{"formula": "CBr4N2S3", "sg": "Pna2_1, no. 33", "xc": "DFT (LDA)", "mean electron effective mass [electron masses]": 5.31}
{"formula": "In2O6BrCl", "sg": "R3m, no. 160", "xc": "DFT (PBEsol)", "elastic constant C13 [GPa]": 10.64, "elastic constant C33 [GPa]": 15.75, "elastic constant C44 [GPa]": 7.23, "Poisson's ratio (Hill average)": 0.289, "longitudinal speed of sound in a polycrystal [km/s]": 2.608, "transverse speed of sound in a polycrystal [km/s]": 1.422}
{"formula": "ordered In0.2Ga0.8P", "sg": "Cm, no. 8", "xc": "DFT (r2SCAN)", "volume [Å³ per atom]": 21.2}
{"formula": "PbWS2Se2", "sg": "P-3m1", "xc": "PET-OMat-S (machine-learned potential)", "remark": "doubtful: it includes the strain energy of another functional's geometry", "formation energy [eV per atom]": -0.04}
{"formula": "Ni3SrO4", "sg": "Cmmm, no. 65", "xc": "DFT (PBEsol)", "net magnetic moment [μB per atom]": 0.21}
{"formula": "C4H16B5NO11", "sg": "P1", "case": "-0.75% biaxial strain in the (001) plane", "xc": "r²SCAN+D3(BJ)", "remark": "doubtful: the cell isn't fully relaxed", "computed band gap [eV]": 6.14}
{"formula": "Ni5CuCo6", "sg": "Immm, no. 71", "xc": "DFT (PBEsol)", "remark": "doubtful: the average over energy may be far from the value at the Fermi level itself, and can even change the other way", "density of states within about 0.4 eV of the Fermi level [states/eV per atom]": 1.199}
{"formula": "TaBa2GeO6", "sg": "P4/mmm, no. 123", "xc": "MACE-MPA-0 (machine-learned potential)", "bulk modulus [GPa]": 115}